{"compound": "wurtz-stannite Cu2CdSiS4", "method": "BEEF-vdW", "formation energy [eV/atom]": -0.53}
{"compound": "zirconium triiodide (ZrI3)", "space_group": "Pmmn, No. 59", "experiment": "ZrI3 (phase not stated): formation enthalpy -397.48 kJ/mol (298 K)", "method": "HSEsol", "formation energy [eV/atom]": -1.13}